Simulation summary

H4CoNBr3 (P6_3) by DFT (r2SCAN) => mean atomic volume 16.6 Å^3/atom